zinc-blende gallium antimonide, yttrium substituting for gallium, uncharged, Y shifted off its lattice site, akin to an interstitial next to a vacancy, 1E20 defects per cm³
functional: PBEsol (partly with r2SCAN force constants) + T-matrix and Boltzmann transport
remark: the same calculation in r2SCAN missed its lab check; from a small supercell, whose images affect the defect strongly; the host's gap nearly or wholly closes in this functional
phonon heat conductivity at a temperature of 200 K: 12.4 W/mK
phonon heat conductivity at a temperature of 400 K: 7.54 W/mK
phonon heat conductivity at a temperature of 600 K: 5.50 W/mK

zinc-blende boron nitride, zirconium substituting for boron, 1 × 10²⁰ cm⁻³ neutral defects, each with 1 unpaired spin
functional: HSE06 (partly with r2SCAN force constants) + T-matrix and Boltzmann transport
remark: the same calculation in r2SCAN missed its lab check; leaves out scattering by the defect's spin or reorientation; from a small supercell, whose images affect the defect strongly; the force constants are rough
phonon heat conductivity at a temperature of 200 K: 313 W/mK
phonon heat conductivity at a temperature of 400 K: 258 W/mK
phonon heat conductivity at a temperature of 600 K: 234 W/mK

α-gallium(III) oxide in R-3c, rhombohedral, manganese substituting for gallium, defect conc. 1E20/cm3, q = +1, 3 unpaired e⁻, directional avg., excl. free-carrier scattering
functional: PBEsol (partly with r2SCAN force constants) + T-matrix and Boltzmann transport
remark: the same calculation in r2SCAN missed its lab check on dopants that give free carriers; the defect's scattering is probably a little low; leaves out scattering by the defect's spin or reorientation
phonon heat conductivity at a temperature of 200 K: 24.6 W/mK
phonon heat conductivity at a temperature of 400 K: 10.6 W/mK
phonon heat conductivity at a temperature of 600 K: 6.94 W/mK

wurtzite zinc oxide, palladium substituting for zinc, defect conc. 1E20/cm3, q = +1, 3 unpaired e⁻, directional avg., excl. free-carrier scattering
functional: PBEsol (partly with r2SCAN force constants) + T-matrix and Boltzmann transport
remark: the same calculation in r2SCAN missed its lab check on dopants that give free carriers; the defect's scattering is probably a little low; leaves out scattering by the defect's spin or reorientation
phonon heat conductivity at a temperature of 200 K: 44.7 W/mK
phonon heat conductivity at a temperature of 400 K: 22.7 W/mK
phonon heat conductivity at a temperature of 600 K: 14.8 W/mK